DFT results

[HSE06 on r2SCAN geometries] a-InGaZnO4 (cooling rate 3 K/ps), O atom (bonded to 3 In and 1 Zn; 2.89 Å from the defect) at interstitial H (charge -1; as H on metal; nearest metals Zn at 1.8 Å, In at 2.0 Å, In at 2.4 Å, Ga at 2.7 Å and Ga at 2.7 Å) (remark: such values missed their lab check; a learned potential made the glass; usually not the lowest form at this charge): C_Q(¹⁷O) = -2.36 MHz